adsorbed gold cluster of 5 atoms on clean TiN(100), best structure from the search, no reaction with the substrate / r2SCAN+rVV10 (remark: this method missed its lab check; a larger cell may hold a lower, longer shape; the program warned about an electronic state) / binding energy per atom against isolated adatoms (positive if bound) 0.28 eV / energy to detach one atom as an isolated adatom 0.40 eV
Rh_4 cluster on β-Si3N4(10-10) with 4.5 NH2 and 4.5 NH groups per nm², best structure from the search, no reaction with the substrate / rev-vdW-DF2 (remark: the same calculation in r2SCAN+rVV10 missed its lab check; an atom lies within the surface; may include a change of the surface itself) / binding energy per atom against isolated adatoms (positive if bound) 1.39 eV / energy to detach one atom as an isolated adatom 2.70 eV
a 6-atom Ta cluster on bare monoclinic HfO2(-111), lowest form found, unreacted with the surface / rev-vdW-DF2 (remark: the same calculation in r2SCAN+rVV10 missed its lab check; rests on an intact structure that is metastable against reacting with the surface) / binding energy per atom against isolated adatoms (positive if bound) 2.57 eV / energy to detach one atom as an isolated adatom 2.67 eV / energy to split into adsorbed clusters of 4 and 2 atoms 3.75 eV
3-atom platinum cluster on the (110) surface of tantalum, best structure from the search, no reaction with the substrate / RPBE (remark: the same calculation in r2SCAN+rVV10 missed its lab check) / binding energy per atom against isolated adatoms (positive if bound) -0.10 eV / energy to detach one atom as an isolated adatom -0.11 eV / energy per atom relative to the bulk metal -1.59 eV / binding energy per atom against free atoms (positive if bound) 6.42 eV
a 4-atom Cu cluster on bare α-Al2O3(0001), lowest form found, unreacted with the surface / PBEsol (remark: the same calculation in r2SCAN+rVV10 missed its lab check; the flat form isn't level) / binding energy per atom against isolated adatoms (positive if bound) 1.41 eV / energy to detach one atom as an isolated adatom 2.08 eV / energy per atom relative to the bulk metal 1.47 eV / binding energy per atom against free atoms (positive if bound) 2.61 eV / energy to split into adsorbed clusters of 2 and 2 atoms 1.10 eV
2-atom ruthenium cluster on the (111) surface of silver, best structure from the search, no reaction with the substrate / PBEsol (remark: the same calculation in r2SCAN+rVV10 missed its lab check) / binding energy per atom against isolated adatoms (positive if bound) 1.24 eV / energy to detach one atom as an isolated adatom 2.48 eV / energy per atom relative to the bulk metal 3.48 eV / binding energy per atom against free atoms (positive if bound) 4.29 eV
4-atom gold cluster on the (111) surface of rhodium, best structure from the search, no reaction with the substrate / r2SCAN+rVV10 (remark: this method missed its lab check; a larger cell may hold a lower, longer shape; the slab's magnetism may be an artefact) / binding energy per atom against isolated adatoms (positive if bound) 0.21 eV / energy to detach one atom as an isolated adatom 0.30 eV / energy per atom relative to the bulk metal 0.14 eV / binding energy per atom against free atoms (positive if bound) 3.67 eV / energy to split into adsorbed clusters of 2 and 2 atoms 0.46 eV
Ag_6 on clean Ge(100)-p(2×2) with buckled dimers, best structure from the search, no reaction with the substrate / r2SCAN+rVV10 (remark: this method missed its lab check; may include a change of the surface itself) / binding energy per atom against isolated adatoms (positive if bound) 0.40 eV
6-atom indium cluster on the (110) surface of molybdenum, best structure from the search, no reaction with the substrate / r2SCAN+rVV10 (remark: this method missed its lab check; a larger cell may hold a lower, longer shape) / binding energy per atom against isolated adatoms (positive if bound) 0.24 eV / energy to detach one atom as an isolated adatom 0.31 eV / binding energy per atom against free atoms (positive if bound) 3.58 eV / energy to split into adsorbed clusters of 4 and 2 atoms 0.33 eV / energy to split into adsorbed clusters of 3 and 3 atoms 0.45 eV
Bi_6 cluster on 1L-MoS2, best structure from the search, no reaction with the substrate / rev-vdW-DF2 (remark: the same calculation in r2SCAN+rVV10 missed its lab check) / binding energy per atom against isolated adatoms (positive if bound) 1.97 eV / energy to detach one atom as an isolated adatom 2.41 eV / binding energy per atom against free atoms (positive if bound) 2.38 eV / energy to split into adsorbed clusters of 4 and 2 atoms 1.22 eV / energy to split into adsorbed clusters of 3 and 3 atoms 2.23 eV
adsorbed manganese cluster of 2 atoms on clean AlN(10-10), best structure from the search, no reaction with the substrate / HSE06+D3(BJ)//r2SCAN+rVV10 (remark: the same calculation in r2SCAN+rVV10 missed its lab check) / binding energy per atom against isolated adatoms (positive if bound) 0.19 eV / energy to detach one atom as an isolated adatom 0.39 eV / binding energy per atom against free atoms (positive if bound) 2.27 eV
a 6-atom Ti cluster on bare GaN(10-10), lowest form found, unreacted with the surface / r2SCAN+rVV10 (remark: this method missed its lab check; a larger cell may hold a lower, longer shape; rests on an intact structure that is metastable against reacting with the surface) / binding energy per atom against isolated adatoms (positive if bound) -0.02 eV / energy to detach one atom as an isolated adatom 0.17 eV / energy per atom relative to the bulk metal 0.50 eV / binding energy per atom against free atoms (positive if bound) 4.37 eV / energy to split into adsorbed clusters of 4 and 2 atoms -0.42 eV / energy to split into adsorbed clusters of 3 and 3 atoms -0.69 eV
m-ZrO2(-111)-supported Cu_2 cluster (bare support), best structure from the search, no reaction with the substrate / PBEsol (remark: the same calculation in r2SCAN+rVV10 missed its lab check) / binding energy per atom against isolated adatoms (positive if bound) 0.97 eV / energy to detach one atom as an isolated adatom 1.94 eV / energy per atom relative to the bulk metal 1.66 eV / binding energy per atom against free atoms (positive if bound) 2.41 eV
Zn_5 cluster on 1L-WSe2, best structure from the search, no reaction with the substrate / PBEsol (remark: the same calculation in r2SCAN+rVV10 missed its lab check; a larger cell may hold a lower, longer shape) / binding energy per atom against isolated adatoms (positive if bound) 0.35 eV / energy to detach one atom as an isolated adatom 0.39 eV / energy per atom relative to the bulk metal 1.09 eV / binding energy per atom against free atoms (positive if bound) 0.49 eV / energy to split into adsorbed clusters of 3 and 2 atoms 0.65 eV
2-atom rhodium cluster on the (110) surface of tungsten, best structure from the search, no reaction with the substrate / RPBE (remark: the same calculation in r2SCAN+rVV10 missed its lab check) / binding energy per atom against isolated adatoms (positive if bound) -0.01 eV / energy to detach one atom as an isolated adatom -0.02 eV / energy per atom relative to the bulk metal -0.76 eV / binding energy per atom against free atoms (positive if bound) 5.75 eV
cluster of 2 Rh atoms on a single layer of 1T-PtSe2, best structure from the search, no reaction with the substrate / r2SCAN+rVV10 (remark: this method missed its lab check; rests on an intact structure that is metastable against reacting with the surface) / binding energy per atom against isolated adatoms (positive if bound) 0.23 eV / energy to detach one atom as an isolated adatom 0.45 eV / energy per atom relative to the bulk metal 2.62 eV / binding energy per atom against free atoms (positive if bound) 3.17 eV
adsorbed copper cluster of 5 atoms on clean GaAs(110), best structure from the search, no reaction with the substrate / PBEsol (remark: the same calculation in r2SCAN+rVV10 missed its lab check; may include a change of the surface itself; an atom lies within the surface) / binding energy per atom against isolated adatoms (positive if bound) 0.74 eV / energy per atom relative to the bulk metal 0.83 eV / binding energy per atom against free atoms (positive if bound) 3.24 eV / energy to split into adsorbed clusters of 3 and 2 atoms 0.98 eV
a 2-atom Al cluster on monolayer h-BN, lowest form found, unreacted with the surface / HSE06+D3(BJ)//r2SCAN+rVV10 (remark: the same calculation in r2SCAN+rVV10 missed its lab check) / binding energy per atom against isolated adatoms (positive if bound) 0.75 eV / energy to detach one atom as an isolated adatom 1.51 eV / binding energy per atom against free atoms (positive if bound) 1.18 eV
3-atom Ag cluster on bare NiSi(010), in the setting Pnma, whose b is the shortest axis, energetically lowest form found, including reactive binding to the surface / r2SCAN+rVV10 (remark: this method missed its lab check; it reacts with the surface, and a lower structure may well be missing; the thin slab distorts; the surface is metastable, as it has a lower form) / binding energy per atom against isolated adatoms (positive if bound) 0.06 eV / energy per atom relative to the bulk metal 0.00 eV / binding energy per atom against free atoms (positive if bound) 3.17 eV
Cu_4 cluster on Si(100)-(2×1) with Cl on both dimer atoms, one apiece, best structure from the search, no reaction with the substrate / PBEsol (remark: the same calculation in r2SCAN+rVV10 missed its lab check; an atom lies within the surface; rests on an intact structure that is metastable against reacting with the surface) / binding energy per atom against isolated adatoms (positive if bound) 0.48 eV / energy to detach one atom as an isolated adatom 0.63 eV / energy per atom relative to the bulk metal 1.10 eV / binding energy per atom against free atoms (positive if bound) 2.97 eV / energy to split into adsorbed clusters of 2 and 2 atoms 1.23 eV
supported Rh4 cluster on low-cristobalite SiO2(101) covered with OSiMe3 at 2.4 groups/nm² and OH at 2.4 groups/nm², best structure from the search, no reaction with the substrate / HSE06+D3(BJ)//r2SCAN+rVV10 (remark: the same calculation in r2SCAN+rVV10 missed its lab check; an atom lies within the surface; may include a change of the surface itself; rests on an intact structure that is metastable against reacting with the surface) / binding energy per atom against isolated adatoms (positive if bound) 0.89 eV
a 3-atom W cluster on Cu(111), lowest form found, unreacted with the surface / PBEsol (remark: the same calculation in r2SCAN+rVV10 missed its lab check) / binding energy per atom against isolated adatoms (positive if bound) 2.68 eV / energy to detach one atom as an isolated adatom 4.20 eV / energy per atom relative to the bulk metal 2.89 eV / binding energy per atom against free atoms (positive if bound) 6.25 eV
2-atom copper cluster on the (111) surface of platinum, best structure from the search, no reaction with the substrate / PBEsol (remark: the same calculation in r2SCAN+rVV10 missed its lab check) / binding energy per atom against isolated adatoms (positive if bound) 0.06 eV / energy to detach one atom as an isolated adatom 0.12 eV / energy per atom relative to the bulk metal 0.42 eV / binding energy per atom against free atoms (positive if bound) 3.66 eV
a 4-atom Al cluster on Ir(111), lowest form found, unreacted with the surface / PBEsol (remark: the same calculation in r2SCAN+rVV10 missed its lab check) / binding energy per atom against isolated adatoms (positive if bound) 0.16 eV / energy to detach one atom as an isolated adatom 0.12 eV / energy per atom relative to the bulk metal -1.06 eV / binding energy per atom against free atoms (positive if bound) 4.87 eV / energy to split into adsorbed clusters of 2 and 2 atoms 0.49 eV
cluster of 3 Mo atoms on a single layer of 1T-HfS2, best structure from the search, no reaction with the substrate / r2SCAN+rVV10 (remark: this method missed its lab check; rests on an intact structure that is metastable against reacting with the surface) / binding energy per atom against isolated adatoms (positive if bound) 0.08 eV / energy to detach one atom as an isolated adatom 0.84 eV / energy per atom relative to the bulk metal 2.83 eV / binding energy per atom against free atoms (positive if bound) 3.16 eV
a 3-atom Ti cluster on monolayer WS2, lowest form found, unreacted with the surface / PBEsol (remark: the same calculation in r2SCAN+rVV10 missed its lab check; rests on an intact structure that is metastable against reacting with the surface; a cluster reacted with the surface in this method) / binding energy per atom against isolated adatoms (positive if bound) 1.71 eV / energy to detach one atom as an isolated adatom 3.49 eV / energy per atom relative to the bulk metal 1.60 eV / binding energy per atom against free atoms (positive if bound) 4.22 eV
a 4-atom Rh cluster on monolayer MoTe2, lowest form found, unreacted with the surface / HSE06+D3(BJ)//r2SCAN+rVV10 (remark: the same calculation in r2SCAN+rVV10 missed its lab check; the program warned about an electronic state) / binding energy per atom against isolated adatoms (positive if bound) 0.51 eV / binding energy per atom against free atoms (positive if bound) 3.39 eV / energy to split into adsorbed clusters of 2 and 2 atoms -0.77 eV
In_4/Gr, best structure from the search, no reaction with the substrate / r2SCAN+rVV10 (remark: this method missed its lab check) / binding energy per atom against isolated adatoms (positive if bound) 0.60 eV / energy to detach one atom as an isolated adatom 1.29 eV / binding energy per atom against free atoms (positive if bound) 1.47 eV / energy to split into adsorbed clusters of 2 and 2 atoms 1.57 eV
adsorbed silver cluster of 2 atoms on clean MgO(100), best structure from the search, no reaction with the substrate / r2SCAN+rVV10 (remark: this method missed its lab check) / binding energy per atom against isolated adatoms (positive if bound) 0.70 eV / energy to detach one atom as an isolated adatom 1.41 eV / energy per atom relative to the bulk metal 1.71 eV / binding energy per atom against free atoms (positive if bound) 1.46 eV
3-atom magnesium nucleus on the clean distorted cubic TaN(100) surface, best structure from the search, no reaction with the substrate / r2SCAN+rVV10 (remark: this method missed its lab check; the slab's magnetism may be an artefact; a cluster changed between flat and heaped in this method; a soft, vacancy-free slab, unlike the real crystal) / binding energy per atom against isolated adatoms (positive if bound) 0.41 eV / energy to detach one atom as an isolated adatom 0.65 eV / energy per atom relative to the bulk metal 0.08 eV / binding energy per atom against free atoms (positive if bound) 1.74 eV
6-atom Cu nanocluster on the (0001) face of 4H-SiC, with one hydrogen atom bound to each outermost silicon atom, best structure from the search, no reaction with the substrate / PBEsol (remark: the same calculation in r2SCAN+rVV10 missed its lab check; rests on an intact structure that is metastable against reacting with the surface) / binding energy per atom against isolated adatoms (positive if bound) 1.42 eV / energy per atom relative to the bulk metal 1.63 eV / binding energy per atom against free atoms (positive if bound) 2.44 eV / energy to split into adsorbed clusters of 4 and 2 atoms 2.28 eV / energy to split into adsorbed clusters of 3 and 3 atoms 2.68 eV
6-atom copper cluster on the (0001) surface of ruthenium, best structure from the search, no reaction with the substrate / r2SCAN+rVV10 (remark: this method missed its lab check; the program warned about an electronic state) / binding energy per atom against isolated adatoms (positive if bound) 0.33 eV / energy to detach one atom as an isolated adatom 0.49 eV